Computed values

* Zr$_{3}$AlN (No. 221): r²SCAN density ρ 5.91 g/cm³, cohesion energy 6.05 eV atom⁻¹, N(E$_{F}$) 0.658 per eV per atom
* BiRhO$_{3}$ (No. 87): r²SCAN density ρ 8.29 g/cm³, ΔE vs. competing phases 86 meV per atom, cohesion energy 4.26 eV atom⁻¹
* ScTi$_{2}$Ni$_{4}$Pd$_{5}$ (No. 123): r²SCAN density ρ 9.23 g/cm³, ΔE vs. competing phases 86 meV per atom, cohesion energy 4.94 eV atom⁻¹, N(E$_{F}$) 0.28 per eV per atom
* Ga2Te3 (Pnnm): r2SCAN+rVV10 density ρ 5.46 g/cm³, cohesion energy 3.05 eV atom⁻¹ [lab value: Ga2Te3 (F-43m): cohesive energy = 3.04 eV per atom (heats of formation); Ga2Te3 (cubic, F-43m): density = 5.57 g/cm³ (298 K)]
* Pd2Zn5 (Ibam): r²SCAN density ρ 8.91 g/cm³, ΔE vs. competing phases 66 meV per atom, cohesion energy 2.55 eV atom⁻¹, N(E$_{F}$) 0.29 per eV per atom
* HfZrRu4Si2 (P4/mmm): r²SCAN density ρ 10.37 g/cm³, ΔE vs. competing phases 2 meV per atom, cohesion energy 6.64 eV atom⁻¹
* Si$_{2}$O$_{3}$S (No. 12): r2SCAN+rVV10 density ρ 1.80 g/cm³, ΔE vs. competing phases 77 meV per atom, cohesion energy 5.95 eV atom⁻¹
* RuPt (No. 166): r²SCAN density ρ 17.09 g/cm³, ΔE vs. competing phases 135 meV per atom, cohesion energy 5.89 eV atom⁻¹, N(E$_{F}$) 1.26 per eV per atom
* KNaTa2O6 (R3m): r²SCAN density ρ 6.90 g/cm³, ΔE vs. competing phases 14 meV per atom, cohesion energy 6.39 eV atom⁻¹
* Rb$_{2}$Ag$_{2}$Cu$_{2}$TiWS$_{8}$ (No. 28): r²SCAN density ρ 4.03 g/cm³, ΔE vs. competing phases 70 meV per atom, cohesion energy 4.04 eV atom⁻¹, N(E$_{F}$) 0.30 per eV per atom
* Zn$_{10}$Ti$_{19}$O$_{48}$ (No. 5): HSE density ρ 4.54 g/cm³, ΔE vs. competing phases 60 meV per atom
* Rb$_{5}$Mo$_{4}$AsO$_{16}$ (No. 2): r²SCAN density ρ 4.08 g/cm³, ΔE vs. competing phases 21 meV per atom, cohesion energy 5.01 eV atom⁻¹
* Ta6Au2C3 (P-3m1): r²SCAN density ρ 15.78 g/cm³, ΔE vs. competing phases 31 meV per atom, cohesion energy 7.53 eV atom⁻¹, N(E$_{F}$) 0.42 per eV per atom
* TaNbS (No. 129): r²SCAN density ρ 9.90 g/cm³, cohesion energy 6.47 eV atom⁻¹, N(E$_{F}$) 0.64 per eV per atom
* Li$_{2}$SrBi$_{3}$TcO$_{13}$ (No. 147): vdW-DF-cx density ρ 5.73 g/cm³, ΔE vs. competing phases 44 meV per atom
* TaNbC2 (I41/amd): r²SCAN density ρ 11.06 g/cm³, ΔE vs. competing phases 22 meV per atom, cohesion energy 8.07 eV atom⁻¹, N(E$_{F}$) 0.32 per eV per atom